Ir in place of one Ni atom 1.4 Å below the Al-terminated NiAl(100) surface | BEEF-vdW on rescaled rev-vdW-DF2 geometries (remark: the same calculation in rev-vdW-DF2 missed its lab check on pure metals) | segregation energy E$_{seg}$ with respect to the same type of site at a depth of 4.3 Å (negative if this site is favoured) -0.14 eV